DFT results

Crystal & Space group & Case & Method & Mean NN distance [Å] \\
\hline
MgV$_{2}$S$_{4}$ & Fd-3m & up-up-down-down antiferromagnetic order & DFT-PBEsol & 2.403 \\